Computed values

Formula & Space group & Functional & Result \\
\hline
Br$_4$C$_6$NaO$_2$ & P2$_1$/c, No. 14 & r2SCAN+rVV10 & effective mass of holes in the b direction 1.9 m_0; hole band mass in a direction inclined at 5° to [100] 9.6 m_0 \\
C$_8$H$_4$F$_4$N$_2$O & P-1, No. 2 & r2SCAN+rVV10 & average net Bader charge per C atom 0.72 e; average net Bader charge per H atom 0.20 e; average net Bader charge per O atom -1.26 e; average net Bader charge per N atom -1.32 e; average net Bader charge per F atom -0.67 e \\
C$_{16}$H$_{16}$N$_2$O$_4$ & P-1, No. 2 & r2SCAN+rVV10 & elastic constant C$_{24}$ 4.0 GPa; elastic constant C$_{25}$ -2.1 GPa; elastic constant C$_{26}$ -6.8 GPa; elastic constant C$_{34}$ 1.0 GPa; elastic constant C$_{35}$ 8.5 GPa; elastic constant C$_{36}$ 0.3 GPa \\
ordered Rb$_{1.5}$K$_{0.5}$MnCl$_4$ & P-3m1, No. 164 & r2SCAN+U+rVV10 & average electron effective mass 0.53 m_0 \\
CsNaTe$_3$Zr & Cmcm, No. 63 & r2SCAN+rVV10 & cell volume per atom 40.0 Å^3/atom \\
Pd6CuAl & P4/mmm & r2SCAN & enthalpy of formation -0.33 eV atom⁻¹ \\
Ru & Fm-3m & r2SCAN & abs. cross section per particle volume (small sphere in water, 400–700 nm) 5.7 μm²/μm³; abs. cross section per particle volume (small sphere in water, 700–1350 nm) 1.8 μm²/μm³ \\
RbMgBe3F9 & P-6c2 & r2SCAN & enthalpy of formation -3.56 eV atom⁻¹ \\